DFT results

With PBE0-D3(BJ)/SMD//B3LYP-D4, we obtain for the aqueous cleavage of the Si-Cl bond of Si(OSiH3)(OH)2-Cl (a cluster model of SiO2 with leftover Cl) by F⁻ (3 additional explicit H₂O, etchant at 1 mol L⁻¹, associative reaction path) (remark: this method missed its lab check) an effective activation Gibbs energy at 25 °C (maximum rise above the lowest preceding minimum, reactants included) of 30.6 kJ/mol and a log10 of the Eyring rate constant per bond (s⁻¹) at 25 °C and 1 M etchant of 7.4.
Calculations on Si–N bond cleavage by aqueous HF2⁻ in the silicon nitride cluster model Si(OH)F2-NHSiH3 (3 additional explicit H₂O, etchant at 1 mol L⁻¹, associative reaction path) with r²SCAN-D4/SMD//B3LYP-D4 (remark: this method missed its lab check; ωB97M-V's Si-N barriers are far below those from measured etch rates) yield an effective activation Gibbs energy at 25 °C (maximum rise above the lowest preceding minimum, reactants included) of 15.5 kJ/mol and a log10 of the Eyring rate constant per bond (s⁻¹) at 25 °C and 1 M etchant of 10.1.
Calculations on the aqueous oxidation of the Si-Si bond of SiH2-SiH2 in the ring SiH2(SiH2)3 (a cluster model of amorphous silicon) by peracetic acid (3 further explicit waters, etchant at 1 mol/L, an alternative to the lowest path found, one-step oxidation) with PBE0-D3(BJ)/SMD//B3LYP-D4 (remark: this method missed its lab check) yield an effective activation Gibbs energy at 25 °C (maximum rise above the lowest preceding minimum, reactants included) of 81.3 kJ/mol.
With r²SCAN-D4/SMD//B3LYP-D4, we obtain for the aqueous cleavage of the Ga-N bond of Ga(OH)2(H2O)-NHGa(OH)2(H2O) (a cluster model of GaN) by oxalic acid (3 added explicit waters, c(etchant) = 1 mol/L, via initial addition of the new group to the metal) (remark: this method missed its lab check; rough, as its top isn't a saddle; the metal has fewer neighbors than in many solids, so may react far more easily than its film; the metal may hold too few waters; ωB97M-V's barriers on metals are below measured ones; forms with a further bridge, which can be much lower, were left out) an effective activation Gibbs energy at 25 °C (maximum rise above the lowest preceding minimum, reactants included) of 63.4 kJ/mol and a log10 of the Eyring rate constant per bond (s⁻¹) at 25 °C and 1 M etchant of 1.7.
Calculations on the aqueous oxidation of the Si-Si bond of Si(SiH3)F2-SiH3 (a cluster model of silicon) by Br2 (3 further explicit waters, etchant at 1 mol/L, one-step oxidation) with r²SCAN-D4/SMD//B3LYP-D4 (remark: this method missed its lab check) yield an effective activation Gibbs energy at 25 °C (maximum rise above the lowest preceding minimum, reactants included) of 63.5 kJ/mol and a log10 of the Eyring rate constant per bond (s⁻¹) at 25 °C and 1 M etchant of 1.7.
Calculations on silicon–hydrogen bond hydrolysis by liquid water for silicon modeled as a Si(SiH3)3-H cluster (3 additional explicit water molecules, pure water, direct pathway without an adduct, not the lowest path found) with r²SCAN-D4/SMD//B3LYP-D4 (remark: this method missed its lab check) yield an effective activation Gibbs energy at 25 °C (maximum rise above the lowest preceding minimum, reactants included) of 132.9 kJ/mol.
Calculations on Si–O bond scission in SiF3-OSi(OH)F2, a molecular model of SiO2, via acidic hydrolysis with H3O⁺ in water (3 additional explicit H₂O, etchant at 1 mol L⁻¹, associative reaction path) with LC-ωPBE-D3(BJ)/SMD//B3LYP-D4 (remark: this method missed its lab check; probably too high, as the hydronium must stay beside the bond) yield an effective activation Gibbs energy at 25 °C (maximum rise above the lowest preceding minimum, reactants included) of 69.0 kJ/mol and a log10 of the Eyring rate constant per bond (s⁻¹) at 25 °C and 1 M etchant of 0.7.
With ωB97M-V/C-PCM//B3LYP-D4, we obtain for aqueous-phase OH⁻-induced scission of the silicon–nitrogen bond in SiH(NH2)2-NHSiH3 (a cluster representing hydrogen-rich nitride or polysilazane) (3 additional explicit H₂O, etchant at 1 mol L⁻¹, associative reaction path) (remark: this method missed its lab check; ωB97M-V's Si-N barriers are far below those from measured etch rates) an effective activation Gibbs energy at 25 °C (maximum rise above the lowest preceding minimum, reactants included) of 55.2 kJ/mol and a log10 of the Eyring rate constant per bond (s⁻¹) at 25 °C and 1 M etchant of 3.1.